Simulation summary

Crystal, Space group, Functional, Result
triclinic PdGeS4, "P-1, triclinic", r²SCAN+D3(BJ), volume 19.1 Å³/atom
RbGaGe, P63/mmc, r2SCAN meta-GGA, mean electron effective mass 0.26 m_e